Computed values

PBEsol run on CuAl2 (P2/m), substitutional indium impurity at the aluminum site (In(Al)) (next to 8 Al and 4 Cu), 1 of 24 replaced finished: lattice parameter a = 4.750 Å, b lattice parameter = 2.785 Å, c-axis length = 6.551 Å, average nearest-neighbor distance at the 12-coordinate dopant site = 2.790 Å, volume change per atom = 1.647 %